DFT results

Q: What does r2SCAN give for an O atom (bonded to 1 In and 2 Ga; 3.67 Å from the defect) at an O vacancy (charge 0; the missing O was bonded to 2 Ga and 1 Zn; nearest metals Zn at 1.4 Å, Ga at 1.7 Å, Ga at 2.8 Å, Ga at 3.6 Å and In at 3.7 Å) in low-density a-InGaZnO4 model with ρ = 5.24 g·cm⁻³ (remark: not checked against measurements; a learned potential made the glass; with the core hole its sign may differ)?
A: The O 1s binding energy shift in the initial-state approximation, relative to the O mean in the pristine film is 0.16 eV and the initial-state O 1s core-level binding energy shift relative to the same atom in the defect-free structure is -0.01 eV.